Formula	Space group	Case	Functional	E_form at the VBM (q = +1) [eV]	E_form at the VBM (q = 0) [eV]	E_form at the VBM (q = -1) [eV]
wurtzite BeO	P6_3mc, No. 186	Cl at the O position, at the allowed chemical potentials that minimize its formation energy	r²SCAN with HSE06 band edges	-1.93	6.52	15.00